First-principles data

Calculations on MoO<sub>2</sub>Cl<sub>2</sub> on the hydroxylated (0001) surface of hexagonal La<sub>2</sub>O<sub>3</sub> carrying 10.0 OH groups per nm² (coverage 0.83 per nm², intact) with ωB97M-V//r2SCAN+rVV10 (remark: not checked against measurements; partly dissociated, with a bond stretched by over 18%; one of several forms of this termination; the surface is metastable, as it has a lower form; a bond of the surface opens) yield an adsorption energy (negative if bound) of -3.07 eV.
With ωB97M-V//r2SCAN+rVV10, we obtain for SnBr<sub>4</sub> on the hydroxylated (0001) face of alpha-phase Al<sub>2</sub>O<sub>3</sub> bearing 15.3 bridging OH nm⁻² (coverage 0.73 per nm², intact) (remark: not checked against measurements; a bond of the surface opens) an adsorption energy (negative if bound) of -0.83 eV.
Calculations on O<sub>2</sub>/Ge(100)-p(2×2), clean surface with buckled dimers (coverage 0.78 per nm², intact) with r2SCAN+rVV10 (remark: this method missed its lab check; at best metastable, as a reacted form is lower in r2SCAN+rVV10) yield an adsorption energy (negative if bound) of -1.68 eV.
With r2SCAN+rVV10, we obtain for WCl6 adsorbed on Si0.5Ge0.5(100)-(2×1), with one H on each dimer atom (coverage 0.82 per nm², intact) (remark: not checked against measurements; the gap nearly closes, so it's sensitive to the cell and method; one random arrangement of the alloy) an adsorption energy (negative if bound) of -0.64 eV.